Computed values

| Compound | Symmetry | Functional | Result |
|---|---|---|---|
| Cu2Pt3Pd2 | C2/m | r2SCAN meta-GGA | ρλ along the worst axis 13.9 ×10⁻¹⁶ Ω m² |
| PtRuNiTa | Pmmm | r2SCAN meta-GGA | ρλ along the worst axis 24.3 ×10⁻¹⁶ Ω m²; degree of transport spin polarisation -28 % |
| Al5Ag6 | Cm | r2SCAN meta-GGA | ρλ along the worst axis 17.9 ×10⁻¹⁶ Ω m² |
| Y3Sc4 | C2/m | r2SCAN meta-GGA | ρλ along the worst axis 34.0 ×10⁻¹⁶ Ω m²; degree of transport spin polarisation -4 % |
| Zr2Ni3Al5 | Cmc21 | r2SCAN meta-GGA | ρλ along the worst axis 79.7 ×10⁻¹⁶ Ω m² |
| MnZr2 | P-3m1 | r2SCAN meta-GGA | ρλ along the worst axis 45.3 ×10⁻¹⁶ Ω m² |
| Cu5BaAs3 | Cmcm | r2SCAN meta-GGA | ρλ along the worst axis 43.4 ×10⁻¹⁶ Ω m² |
| Y4SbTe3 | I4/mmm | r²SCAN+rVV10 | ρλ along the worst axis 23.8 ×10⁻¹⁶ Ω m² |
| SnIn3Au4 | I4/mmm | r2SCAN meta-GGA | ρλ along the worst axis 9.56 ×10⁻¹⁶ Ω m² |
| Au4Sr3As2 | C2/m | r²SCAN+rVV10 | ρλ along the worst axis 883 ×10⁻¹⁶ Ω m² |
| InCuTb | P-62m | r2SCAN meta-GGA | ρλ along the worst axis 40.2 ×10⁻¹⁶ Ω m² |
| La2Ru3RhGe4 | P-4m2 | r2SCAN meta-GGA | ρλ along the worst axis 24.9 ×10⁻¹⁶ Ω m² |
| Ni12FeMn3 | P4/mmm | r2SCAN meta-GGA | ρλ along the worst axis 12.9 ×10⁻¹⁶ Ω m²; degree of transport spin polarisation 59 % |
| WAl14 | P42/mnm | r2SCAN meta-GGA | ρλ along the worst axis 19.2 ×10⁻¹⁶ Ω m² |
| CoCrV | P4/nmm | r2SCAN meta-GGA | ρλ along the worst axis 63.8 ×10⁻¹⁶ Ω m² |
| InPt5Ba12 | C2/m | r²SCAN+rVV10 | ρλ along the worst axis 65.9 ×10⁻¹⁶ Ω m² |